DFT results

r2SCAN+rVV10 predicts that Cl6F2Ir (#14) has an electron mass in a direction 21° away from the perpendicular to the b–c plane of 2.9 m_e and a m_e*[010] of 10 m_e.